r²SCAN predicts that Mg2PBr (space group Pna21, #33) has a magnetic moment of 0.0 μB/atom.
r²SCAN gives HfRh2Pt6 (space group P-31m) a magnetic moment of 0.0 μB/atom.